DFT results

RPBE at r2SCAN's lattice gives interstitial H in diamond cubic Si (Fd-3m) (charge +1, D3d symmetry) a mean H–Si distance over 2 neighbors of the defect H atom in a 64-site cell with one k-point of 1.588 Å.